Simulation summary

InAl3As3P [Cm] was studied in PBEsol, where its average distance from P to its 4 nearest neighbors equals 2.425 Å and its average distance from As to its 4 nearest neighbors equals 2.496 Å.

Within PBEsol, InGa2Al3P6 [Cm] is found to have an average distance from P to its 4 nearest neighbors of 2.394 Å.

Within PBE, In2Ga3AlAs5P [P1, no. 1] is found to have an average distance from P to its 4 nearest neighbors of 2.465 Å.

ordered In0.25Ga0.5Al0.25P [Pm, no. 6] was studied in PBEsol, where its average distance from P to its 4 nearest neighbors equals 2.407 Å.